DFT results

freestanding (101)-oriented rutile GeO2 (P42/mnm) film 6 cation layers thick, 2×1 cell, with 2 NH3 taken up on each face per 46 Å² cell; r²SCAN+rVV10 (remark: not checked against measurements); surface stress along the cell's 8.81 Å edge (positive if tensile): 0.84 N/m; surface stress perpendicular to the cell's 8.81 Å edge (positive if tensile): 1.20 N/m; magnitude of the shear surface stress along the cell's 8.81 Å edge: 0.01 N/m